First-principles data

Within GGA-PBEsol, TaN [I41md] is found to have a calculated smallest direct gap of 0.825 eV.